intermetallic Au5Cu2InSn8 (P-1); GGA-PBEsol; DOS within ~0.4 eV of EF: 0.378 states/eV per atom
Na3Ba3AsSb2 (P-62m), neutral Ba-on-Na antisite, 27-atom cell, from the pure elements; PBEsol+D3(BJ) (remark: doubtful: it includes the strain energy of another functional's geometry); ΔEf: 0.1 eV
rock-salt radium oxide; GGA-PBEsol; calculated largest spacing between adjacent energy levels near the Fermi level: 1.683 eV; calculated energy gap between occupied and unoccupied states: 1.683 eV
intermetallic Ir8Ni (Immm); HSE; DOS within ~0.4 eV of EF: 0.811 states/eV per atom
(110) intermetallic TiNiZnIn surface (F-43m), 6.6 Å thin film; GGA-PBEsol; DOS within ~0.2 eV of EF: 0.781 states/eV per atom
intermetallic Pt2CuIn4 (R-3m), Ag-on-Pt substitution, 1 of 8 replaced; HSE; DOS within ~0.4 eV of EF: 0.377 states/eV per atom
magnesium mercury sulfide Mg3HgS4 (P-43m), Na-on-Mg substitution, 1 of 12 replaced; HSE; calculated largest spacing between adjacent energy levels near the Fermi level: 2.816 eV; calculated energy gap between occupied and unoccupied states: 0.000 eV
C2N3Nb4V (P3m1), Co-on-vanadium substitution, 1 of 4 replaced; HSE (remark: doubtful); total magnetic moment per cell: 1.846 μB
intermetallic YAlSn2 (P4/mmm), neutral Sn vacancy, 32 atoms per supercell; OFR2; DOS within ~0.4 eV of EF: 0.473 states/eV per atom
intermetallic MoPt6Pd (P4/mmm), Au-on-Pt substitution (next to 4 Pd and 8 Pt), 1 of 24 replaced; r²SCAN+rVV10; energy of substitution: 0.4 eV
barium palladium gold silicide Ba2PdAu6Si (R-3m), (11-20) facet, 9.9 Å thin film; r²SCAN; DOS within ~0.2 eV of EF: 0.253 states/eV per atom
AgTlO2 (R-3m); GGA-PBEsol; volume: 16 Å³/atom